First-principles data

At the GGA-PBE level, the (10-10) surface of wurtzite AlP (space group P63mc) (6.7 Å film) (remark: doubtful: it includes the strain energy of another functional's geometry) shows a surface formation energy of 0.77 J/m2. According to SevenNet-l3i5 (machine-learned potential), a (010)-oriented InGaN₂ surface (space group Cm) (5.1 Å film) has a surface formation energy of 1.28 J/m2. At the GGA-PBEsol level, the (010) surface of W3Mo2Si10 (space group Fmmm) (7.8 Å film) shows a surface formation energy of 2.68 J/m2. At the GGA-PBEsol level, a (100)-oriented K₂Au₃ surface (space group Immm) (9.7 Å film) shows a surface formation energy of 0.44 J/m2.